Simulation summary

* Sc2Mg3Ag2Au (P-4m2): DFT-r2SCAN permittivity at 633 nm (ε1) -3.7, permittivity at 633 nm (ε2) 11